Computed values

formula & symmetry & case & observed & functional & remark & result \\
\hline
trigonal InGa$_3$Se$_4$ & No. 156 & Sn replacing In (site 2 of 2), substitution level 1/6 & - & DFT (LDA) & - & calculated widest band gap in the vicinity of the Fermi level 0.227 eV; calculated HOMO-LUMO gap 0.000 eV \\
Ag2As2S3Se3 & Cm & - & - & DFT-r2SCAN & - & hole conductivity effective mass (directional harmonic mean) 0.371 mₑ \\
rhombohedral Li$_2$TaNbO$_6$ & No. 146 & Mo replacing Ta, substitution level 1/4 & - & AM05 & doubtful: it includes the strain energy of another functional's geometry & substitution energy 3.79 eV \\
monoclinic TiTaSi$_4$(010) surface & No. 11 & film thickness 7.2 Å & - & DFT (LDA) & - & electronic DOS in a window of about ±0.2 eV centered on the Fermi energy 0.425 states/eV per atom \\
orthorhombic PtPdSi$_2$ & No. 26 & Sn replacing Si (next to 2 Pd, 4 Pt and 2 Si), doped with 25% tin, biaxially strained by +2.4% in the ordered crystal's own (010) plane & - & DFT-PBEsol & - & electronic DOS in a window of about ±0.4 eV centered on the Fermi energy 0.261 states/eV per atom \\
rhombohedral MgHgS$_2$ & No. 160 & neutral Hg vacancy, calculated in a cell of 28 atoms & - & HSEsol & - & calculated widest band gap in the vicinity of the Fermi level 1.338 eV; calculated HOMO-LUMO gap 0.000 eV; total spin moment m$_s$ of the cell 2 Bohr magnetons; maximum atom-resolved spin moment 0.230 Bohr magnetons \\
3C-SiC & F-43m & - & smallest direct gap = 6.0 eV (3C, 298 K) & LAK & - & calculated direct band gap 5.532 eV \\
hexagonal CoZn(11-20) surface & No. 187 & film thickness 5.1 Å & - & DFT-PBEsol & - & net magnetization 0.71 μB/atom \\
rhombohedral PdAuAl$_4$(11-20) surface & No. 166 & film thickness 8.5 Å & - & DFT-PBE & - & workfunction 4.43 eV \\
Al3As2Sb & P3m1 & (11-20) surface, 8.3 Å film & - & HSE06@PBE & - & calculated band-gap energy 1.46 eV \\
silicon monophosphide & - & isolated sheet & - & DFT-PBE & - & electron affinity χ 3.93 eV \\
orthorhombic Nb$_2$AsP(010) surface & No. 44 & film thickness 3.4 Å & - & WC & - & IP 4.86 eV \\